Simulation summary

r2SCAN gives CaCs2Br4 (I4/mmm, tetragonal) a rigidity modulus of 7 GPa and a Young's modulus of 19 GPa.
r2SCAN predicts that La11LuY12O48 (Cm, monoclinic) has a rigidity modulus of 57 GPa and a Young's modulus of 151 GPa.